Simulation summary

Within r²SCAN+rVV10, a freestanding Hf₀.₅Zr₀.₅O₂ membrane with (011) faces and 7 cation layers, derived from the monoclinic P21/c polymorph (bare, with alternating planes of hafnium and zirconium) (remark: not checked against measurements) is found to have a mean bond length in cation layer 1 (counted from the face with the higher vacuum level) of 2.055 Å, a mean bond length in cation layer 2 (counted from the face with the higher vacuum level) of 2.119 Å, a mean bond length in cation layer 3 (counted from the face with the higher vacuum level) of 2.135 Å, a mean bond length in cation layer 4 (counted from the face with the higher vacuum level) of 2.137 Å, a mean bond length in cation layer 5 (counted from the face with the higher vacuum level) of 2.132 Å and a mean bond length in cation layer 6 (counted from the face with the higher vacuum level) of 2.131 Å.
a free-standing (010) film of 5 cation layers cut from non-polar orthorhombic (Pbcn) ZrO2 (indexed on a 5.0 × 5.6 × 5.2 Å cell, bare) was studied in r²SCAN+rVV10 (remark: not checked against measurements; the Pbcn crystal isn't quite a minimum; it may have no barrier to the lower form; only metastable), where its mean bond length in cation layer 1 (counted from the face with the higher vacuum level) equals 2.049 Å, its mean bond length in cation layer 2 (counted from the face with the higher vacuum level) equals 2.094 Å, its mean bond length in cation layer 3 (counted from the face with the higher vacuum level) equals 2.095 Å, its mean bond length in cation layer 4 (counted from the face with the higher vacuum level) equals 2.094 Å and its mean bond length in cation layer 5 (counted from the face with the higher vacuum level) equals 2.049 Å.
Within r²SCAN+rVV10, a freestanding HfO₂ membrane with (110) faces and 8 cation layers, derived from the monoclinic P21/c polymorph (each surface carrying 1 added HF per 38 Å²) (remark: not checked against measurements) is found to have a mean bond length in cation layer 1 (counted from the surface, mean of both faces) of 2.072 Å, a mean bond length in cation layer 2 (counted from the surface, mean of both faces) of 2.129 Å, a mean bond length in cation layer 3 (counted from the surface, mean of both faces) of 2.119 Å and a mean bond length in cation layer 4 (counted from the surface, mean of both faces) of 2.125 Å.